Simulation summary

Crystal & Space group & Method & Calculated electronic band gap [eV] & measured \\
\hline
Cs$_2$CuMnI$_3$Cl$_3$ & Fmm2, #42 & M06-SX & 1.23 & - \\
ordered ZnSe$_{0.5}$Te$_{0.5}$ & I$\bar{4}$2m, #121 & HSE06 & 2.13 & ZnSe0.5Te0.5 (alloy, F-43m): band gap 2.12 eV \\